Task: estimate the r2SCAN+rVV10 result for the reaction In-O + NH3 → In-NH2 + H-O of one molecule with one In-O bond in In2O3 in non-crystalline form (for one 2.24 Å In–O linkage taken as typical, its attacked In having 6 bonds to O and its outgoing O bridging 4 In at 99°, 100° and 103° to the linkage) (remark: a learned potential made the glass; other bonds change too; the attacked bond doesn't fully break; includes a lasting rearrangement of the glass).
Answer: ZPE correction to ΔE_rxn (relative to the separated gas molecule and glass) 0.11 eV

Q: What does r2SCAN+rVV10 give for the reaction BH3(g) + Cl* → BH2* + HCl(g) (exchange with a surface group; the two bonds swap partners) at a surface Si atom on Cl-terminated Si(111) (surface supercell of 1.15 nm²)?
A: The ZPE correction to the reaction energy, separated reactants → separated products is -0.02 eV.

Task: estimate the r2SCAN+rVV10 result for the etch step (*Ge)(*GeH)2GeBr + Br(g) → (*GeH)2GeBr2 + *Ge• (Br• breaking the Ge-Ge back bond) on (110) surface of germanium with one H atop every top-layer Ge atom (cell area 1.36 nm²) (remark: without the halogen atom's spin-orbit coupling).
Answer: reaction ZPE change, ΔZPE_rxn (product minus separated reactants) 0.01 eV

Q: What does r2SCAN+rVV10 give for the etch step Cl2(g) → 2 Cl (each on 1 Si) (Cl2 breaking its Cl-Cl bond) on bare 4H-SiC(11-20) (1.07 nm² cell) (remark: the path was followed in a higher electronic state)?
A: The reaction ZPE change, ΔZPE_rxn (product minus separated reactants) is 0.04 eV.

Q: What does r2SCAN+rVV10 give for the reaction Al(CH3)2* → AlCH3* + CH3* (decomposition of an adsorbed fragment; the group's CH3 moves to a surface Ga atom that is bonded to its site, and its Al atom bonds to a surface P atom that is two bonds from its site) at two bonded surface atoms (Ga-CH3 and P-Al(CH3)2) on otherwise clean GaP(110) (simulation cell of area 1.25 nm²) (remark: the initial surface has a lower form; the surface rearranged as it relaxed)?
A: The zero-point correction to the reaction energy is 0.02 eV.